Computed values

According to PBEsol on HSE06 geometries, fluorine replacing oxygen (F(O)) in monoclinic ZrO2 (P2_1/c) (charge 0, spin 1/2, on the O site with 3 Zr at a mean 2.09 Å, about C1 symmetry, nucleus: Zr with 7 O at 2.08 to 2.27 Å, 3.25 Å from the atom with the most spin) (remark: hardly checked against measurements for such a metal; the orbital term is left out, and may be large; the isotropic part lacks core polarization) has an anisotropic component (A∥ − A_iso)/2 of the ⁹¹Zr hyperfine tensor of -5.76 MHz.